DFT results

compound & symmetry & case & theory & calculated band-gap energy [eV] \\
\hline
Mo3WTe2S2Se4 & Pm & 2 + 2 superlattice & r²SCANh & 1.05 \\